compound  system  theory  remark  result
C substituting for Si at the coincidence interface of tetragonal WSi2(110) with N-terminated TiN(111)  substituting for Si 2.0 Å from the interface plane, one solute atom per 0.71 nm², matched at 4:9 surface cells, rotated by 0.2°, TiN strained by 1.2% and 0.4%  DFT-r2SCAN  not checked against measurements; an idealized interface, with no sites tried inside the TiN  solute binding energy relative to a substitutional site in bulk WSi2, negative if bound -0.88 eV
Ru substituting for Si at the (114)[1-10] symmetric tilt grain boundary in C11b WSi2  one solute atom per 0.82 nm²  DFT-PBEsol  not checked against measurements  solute binding energy at the most stable site relative to a substitutional site in bulk WSi2, negative if bound -3.38 eV